DFT results

Compound & Symmetry & Method & Result \\
\hline
MnCu$_{2}$Ge & I4/mmm, #139 & DFT-r2SCAN & E$_{p}$,mid/E$_{p}$,max of the three principal plasma energies 0.98; integrated solar absorptance A$_{sol}$ of an optically flat surface 33 %; visible light transmittance of a film 10 nm thick 28 %; Q$_{LSP}$ (−ε′/ε″) at 555 nm 0.39; reflectance (555 nm) 58 %; ΔR between polarizations at 555 nm 18 points \\
LBO (LBO) & - & DFT-r2SCAN & bulk modulus B 88 GPa \\
Mg$_{3}$TeSe$_{2}$ & P6$_{3}$/mmc, #194 & r2SCAN+rVV10 & ΔE$_{f}$ -1.29 eV/atom \\
SnPbTe$_{2}$ & R-3m, #166 & strained cells' levels (r2SCAN, without spin-orbit coupling) & conduction-band deformation potential 2.9 eV \\